At the LAK on r2SCAN geometries level, a Zn atom (bonded to 4 O at 1.90 to 2.11 Å) (the lower in coupling of 2 such) in amorphous InGaZnO$_{4}$ cooled from the melt at 270 K/ps (quenched structure 2, no defects) (remark: such values missed their lab check; a learned potential made the glass) shows a ⁶⁷Zn NQCC (C_Q) of -25.3 MHz.